Formula; Symmetry; Functional; Energy difference ΔE (non-polar reference minus polar structure) [meV per atom]
orthorhombic Cd2ZnTe2Se; Cmc21; r²SCAN+rVV10; 153